Simulation summary

According to revTPSS, TiTaMo4 (P4/mmm) has a magnetization M of 0.00 μB/atom. At the r2SCAN+rVV10 level, ThRu2Si2 (I4/mmm) shows a calculated density of 9.51 g/cm3, a decomposition energy (negative if stable) of -160 meV per atom, a cohesive energy of the solid of 6.86 eV per atom and a DOS at EF of 0.44 per eV per atom. According to r2SCAN+rVV10, SrBi2O4 (I4/mmm) has a magnetization M of 0.00 μB/atom. At the HSE06 with spin-orbit coupling where it matters, over all directions level, Cd3In3As2PSe3 (Cm) (carriers: electrons) shows a CBM effective mass of 0.07 m_0. At the r2SCAN level, Co2NiPt4Au2 (C2/m) shows a volume per atom of 14.7 Å3/atom. At the r2SCAN level, LaAg2AlS4 (I222) shows a formation energy per atom of -1.22 eV per atom. According to PBEsol, PbO2 (P-1) has a G of 33 GPa and a Young's modulus E of 84 GPa. According to r2SCAN, HfSn3O8 (Pmma) has a bulk modulus of 212 GPa. According to HSE06, Sr2PtO4 (Pbca) has a theoretical smallest direct band-gap energy Eg,dir of 2.04 eV and a theoretical band gap with SOC of 1.92 eV. At the r2SCAN level, a neutral manganese monovacancy in Th3MnSi5 (Imma) (Mn-rich) shows a ΔEf of 0.77 eV. According to r2SCAN, V5S6 (P-31c) has a calculated density of 4.13 g/cm3, a decomposition energy (negative if stable) of -3 meV per atom and a cohesive energy of the solid of 5.05 eV per atom. At the r2SCAN+rVV10 level, BiCo3C9O9 (P6_3mc) shows a formation energy per atom of -0.63 eV per atom. According to PBEsol, PtSi2 (Fm-3m) has a volume per atom of 15.9 Å3/atom. At the r2SCAN+rVV10 level, CsNb13Bi2 (P4/nmm) (no spin) shows a volume per atom of 23.9 Å3/atom. At the r2SCAN level, Na5CuHf3Te3O18 (P-1) shows a bulk modulus of 74 GPa. According to r2SCAN, DyMg (Pm-3m) has a bulk modulus of 42 GPa. According to r2SCAN+D4, As2S11 (P1) has a volume per atom of 26.1 Å3/atom. According to r2SCAN+rVV10, the (211) surface plane of Na3Ba2Th3F18 (Im-3m) (remark: may be polar) has a surface energy per unit area of 0.73 J/m2. According to r2SCAN+U, Mn2GeO6 (P4_2/mnm) has a volume per atom of 9.3 Å3/atom. At the r2SCAN+rVV10 level, Bi12TeO20 (I23) shows a calculated density of 9.17 g/cm3, a decomposition energy (negative if stable) of 48 meV per atom and a cohesive energy of the solid of 4.02 eV per atom. At the r2SCAN level, the (11-23) surface plane of Co2NbAl (P6_3/mmc) shows a surface energy per unit area of 2.73 J/m2. At the r2SCAN level, the (131) surface plane of Hf3NiPt2 (Cmcm) (no spin) shows a workfunction of 4.11 eV. At the r2SCAN level, face-centered cubic iridium (no spin) shows a calculated density of 22.47 g/cm3, a cohesive energy of the solid of 7.12 eV per atom and a DOS at EF of 0.873 per eV per atom. Measurements on Ir (Fm-3m) find a density of 22.5 g/cm³ (given as specific gravity) and a cohesive energy of 6.93 eV per atom (sublimation energy). According to r2SCAN, the (001) surface plane of Er4Mg3Si2 (P2/m) has a surface energy per unit area of 0.95 J/m2.